Calculated properties

Crystal; Case; Method; Remark; Result
beta-gallium(III) oxide; gallium-site vacancy paired with a hafnium dopant on a gallium site (V_Ga–Hf_Ga), charge 0, spin 1, on the Ga site with 4 O at a mean 1.84 Å and the Ga site with 4 O at a mean 1.84 Å, about C2h symmetry, nucleus: Ga with 6 O at 1.92 to 2.08 Å, 1.98 Å from the atom with the most spin, mean of 4 alike; DD-PBE0 on HSE06 geometries; -; "nuclear quadrupole coupling constant (NQCC) of gallium-69 12.7 MHz; Voronoi atomic spin population ρ -0.006 electrons"
hexagonal gallium nitride; ruthenium dopant on a gallium site (Ru_Ga), charge 0, spin 1/2, about Cs symmetry, nucleus: Ga with 4 N at 1.94 to 1.95 Å, 3.24 Å from the atom with the most spin, mean of 2 alike; HSE; -; "nuclear quadrupole coupling constant (NQCC) of gallium-69 -2.71 MHz; asymmetry parameter η 0.79; Voronoi atomic spin population ρ 0.009 electrons; s-projected spin magnetization within the atom's PAW sphere 0.003 electrons; p-orbital spin population in the atom's PAW sphere 0.003 electrons; d-orbital spin population in the atom's PAW sphere 0.002 electrons"
theta-aluminum oxide; silicon dopant on an aluminum site paired with a gallium dopant on an aluminum site (Si_Al–Ga_Al), charge 0, spin 1/2, on the Al site with 4 O at a mean 1.77 Å and the Al site with 4 O at a mean 1.77 Å, about C1 symmetry, nucleus: Ga with 4 O at 1.84 to 1.95 Å, part of the defect, 2.56 Å from the atom with the most spin; DD-PBE0 on HSE06 geometries; this charge is never the stable one; "nuclear quadrupole coupling constant (NQCC) of gallium-69 28.0 MHz; Voronoi atomic spin population ρ 0.245 electrons"